formula	symmetry	functional	bulk modulus B0 [GPa]
Hf2Ti5N7	C2/m	GFN1-xTB (tight binding)	217